Calculated properties

We ran r²SCAN on the (010) surface plane of orthorhombic NbO₈TiW₂ (Imm2) (d_slab = 10.3 Å) and found that its surface energy is 1.27 J/m². We ran GGA-PBEsol on rhombohedral Ca₄HfN₈Nb₃ (R3̄m) and found that its bulk modulus is 200 GPa. When the (001) surface plane of orthorhombic Ga₂InPd₈ (Immm) (d_slab = 18.2 Å) is calculated with mBEEF (remark: doubtful: it includes the strain energy of another functional's geometry), the surface energy is 1.34 J/m². When neutral antisite Al on the Pt sublattice (Al_Pt) in tetragonal AlMo₆Pt (P4̄m2) (32-atom cell, μ_i = μ_i(pure element)) is calculated with r²SCAN, the formation energy is -0.58 eV.